In2CoNiSn2 (space group R3m), (11-20)-plane biaxial strain: +0.8% by PET-MAD-S 1.6 (machine-learned potential) → strain energy E_s 1.195 meV atom⁻¹, mean in-plane stress σ_∥ (positive = tensile) 1.252 GPa